1. CuTi2Sb3 (space group P-4m2): r2SCAN+SOC N(E) within ~0.4 eV of E_F 0.697 states/eV per atom
2. Mg1 O5 Si2 (space group Cmcm, orthorhombic): DFT (PBEsol) calculated smallest valence-to-conduction band gap at the same k-point 4.866 eV
3. ZrSn3S7Se (space group P3m1): r2SCAN+rVV10 (remark: without LO-TO splitting) highest optical phonon frequency at Γ 356 cm⁻¹
4. Gd2 Ge1 Ni2 Si1 (space group P-6m2, hexagonal): PET-OMat-S (machine-learned potential) bulk modulus B 88 GPa